Simulation summary

Crystal; Space group; Case; Theory; Result
Zr3RhN(110) surface; #63; 6.2 Å thick; DFT (PBEsol); γ_surf 2.1 J m⁻²
L12 AgCu3; Pm-3m; -; TM; calculated band gap E_g 0.0 eV